{"compound": "PtSiZr", "space_group": "Pnma", "system": "mobile electrons", "method": "HSE06 + spin-orbit coupling", "thermoelectric power at 300 K and a carrier density of 1e+18 cm⁻³ [uV/K]": -20, "thermoelectric power at 300 K and a carrier density of 1e+19 cm⁻³ [uV/K]": -22, "thermoelectric power at 300 K and a carrier density of 1e+20 cm⁻³ [uV/K]": -32, "thermoelectric power at 300 K and a carrier density of 1e+21 cm⁻³ [uV/K]": -21}
{"compound": "NaNbO2", "space_group": "P63/mmc", "system": "mobile electrons", "method": "r2SCAN + spin-orbit coupling", "thermoelectric power at 300 K and a carrier density of 1e+18 cm⁻³ [uV/K]": -673, "thermoelectric power at 300 K and a carrier density of 1e+19 cm⁻³ [uV/K]": -475, "thermoelectric power at 300 K and a carrier density of 1e+20 cm⁻³ [uV/K]": -279, "thermoelectric power at 300 K and a carrier density of 1e+21 cm⁻³ [uV/K]": -108}
{"compound": "Hf2Ni4Sb4Ti", "space_group": "I-42m", "system": "hole transport", "method": "r2SCAN + spin-orbit coupling", "remark": "The undoped crystal's own electrons and holes change the coefficient by 10 μV/K or more up to 10¹⁸ per cm³ at 600 K and up to 10¹⁹ at 900 K, and the second set's often at heavier doping and lower temperature too. Those values hang on the gap, and on giving electrons and holes the same relaxation time. HSE06 gives these bands a gap of 0.73 eV", "thermoelectric power at 300 K and a carrier density of 1e+18 cm⁻³ [uV/K]": 546, "thermoelectric power at 300 K and a carrier density of 1e+19 cm⁻³ [uV/K]": 348, "thermoelectric power at 300 K and a carrier density of 1e+20 cm⁻³ [uV/K]": 156, "thermoelectric power at 300 K and a carrier density of 1e+21 cm⁻³ [uV/K]": 72}
{"compound": "In2SnTe", "space_group": "I-42d", "system": "mobile electrons", "method": "r2SCAN + spin-orbit coupling", "remark": "The undoped crystal's own electrons and holes change the coefficient by 10 μV/K or more up to 10¹⁸ per cm³ at 600 K and up to 10¹⁹ at 900 K, and the second set's often at heavier doping and lower temperature too. Those values hang on the gap, and on giving electrons and holes the same relaxation time. r2SCAN usually makes a gap too narrow. HSE06 gives these bands a gap of 0.19 eV", "thermoelectric power at 300 K and a carrier density of 1e+18 cm⁻³ [uV/K]": -65, "thermoelectric power at 300 K and a carrier density of 1e+19 cm⁻³ [uV/K]": -34}